Simulation summary

| Crystal | Space group | Method | Energy of formation [eV per atom] |
|---|---|---|---|
| RuRh4Al5 | P4/m | DFT-PBEsol | -1.04 |